Computed values

low-density a-InGaZnO4 model with ρ = 5.53 g·cm⁻³, O atom (bonded to 1 In and 2 Ga; 2.45 Å from the defect) at an O vacancy (charge 0; the missing O was bonded to 2 Ga and 3 Zn; nearest metals Zn at 1.7 Å, Ga at 1.7 Å, Ga at 2.3 Å, Zn at 2.4 Å and Zn at 2.5 Å) by LAK on r²SCAN geometries (remark: such values missed their lab check; a learned potential made the glass) -> NQCC C_Q for ¹⁷O 4.80 MHz